* SbSeI in Pnma: r2SCAN+rVV10 conduction-band effective mass 0.33 m_e
* Br6 Sr1 Zr1 in C2/m: r2SCAN with spin–orbit coupling spin-splitting energy ΔE (VB) 0.00 meV, valence-band spin-splitting constant 0.00 eV Å, conduction band spin-splitting energy 0.00 meV, conduction-band spin-splitting constant α 0.00 eV Å